[r2SCAN] Re₃N [No. 187]: real part of the dielectric constant at a wavelength of 633 nm = 12, imaginary part of the dielectric function at 633 nm = 17
[r2SCAN] Y₆Ir₂Ge [No. 71]: g(E_F) = 0.52 per eV per atom
[r2SCAN] W₃Al₂Si₄ [No. 5]: ω_p = 2.80 eV, Fermi velocity v_F (rms) = 3.29 ×10⁵ m/s, electrical resistivity times electron MFP = 24.2 ×10⁻¹⁶ Ω m², min. plasma freq. = 2.08 eV, maximum plasma energy ħω_p = 3.68 eV, ρ × λ (best axis) = 16.3 ×10⁻¹⁶ Ω m²
[r2SCAN] SrMgIn [No. 62]: real part of the dielectric constant at a wavelength of 633 nm = -8.8, imaginary part of the dielectric function at 633 nm = 20